Simulation summary

[HSE06 hybrid DFT] TaMoSi2 (space group No. 25): density of states within about 0.2 eV of the Fermi energy = 0.424 states/eV per atom, average Fermi velocity = 5.541 10⁵ m/s
[HSE06 hybrid DFT] TaGa2Al (space group No. 119): single-crystal elastic constant C33 = 302.3 GPa, single-crystal elastic constant C44 = 97.67 GPa, Poisson's ratio (Voigt–Reuss–Hill average) = 0.206, longitudinal sound velocity vl (polycrystalline) = 5.564 km s⁻¹, transverse elastic wave velocity in the polycrystal = 3.386 km s⁻¹, Debye temperature from elastic wave velocities = 445.4 K
[DFT (PBEsol)] CuAl2Se3I (space group No. 8), P = 4 GPa: mean atomic volume = 23 Å3/atom
[revTPSS] Mn2RuC6As6 (space group No. 162): calculated band-gap energy = 0.0 eV
[HSE06 hybrid DFT] Ag2HgGeS2Se2 (space group No. 42), in the unit cell of Ag2HgSnS2Se2: calculated band-gap energy = 0.7 eV
[DFT-LDA] ordered Mg0.4Zn0.6O (space group No. 44): direction-averaged hole mass mh (harmonic mean) = 1.162 m0
[DFT (PBEsol)] Sc2ZnGa (space group P4/mmm): E_form = -0.5 eV/atom
[DFT (PBEsol)] SrZrSO6 (space group P312) (remark: without LO-TO splitting): highest optical phonon frequency at Γ = 738 1/cm
[BLYP] Sc3Ni2Zn (space group No. 123), +2.4% isotropic strain within the (100) plane: mean atomic volume = 18 Å3/atom
[r2SCAN meta-GGA] MnFe2Ni (space group No. 139) (remark: doubtful: it relaxed to a cell whose proportions differ from the given one's by over 8%): lowest Γ-point phonon frequency excluding acoustic modes (imaginary reported as negative) = 174.4 1/cm
[HSE06 hybrid DFT] Mg2ZnO3 (space group No. 71), -0.8% [001] uniaxial strain: calculated lowest direct bandgap = 5.389 eV
[HSE06+D3(BJ)] In4SeS3 (space group Cm): calculated band-gap energy = 1.5 eV
[SevenNet-l3i5 (machine-learned potential)] ordered Zr0.5Ti2.5Sn (space group No. 139) (remark: doubtful: the cell and its end members may not have kept one structure): formation energy referenced to the Pm-3m phases of Ti3Sn and Zr3Sn = 22.33 meV/atom
[BEEF-vdW] CaAu2Si (space group R-3m): density of states within about 0.2 eV of the Fermi energy = 0.400 states/eV per atom, average Fermi velocity = 7.869 10⁵ m/s
[r2SCAN meta-GGA] Na2SrCdCl6 (space group No. 225): lowest Γ-point phonon frequency excluding acoustic modes (imaginary reported as negative) = -94.41 1/cm, relative permittivity εr (electronic contribution, averaged over directions) = 2.506, n_avg (long-wavelength limit, mean over directions) = 1.583, optical birefringence (extraordinary minus ordinary) = 0.000
[DFT (PBEsol)] Pb2CdSnSe4 (space group R-3m): E_form = -0.5 eV/atom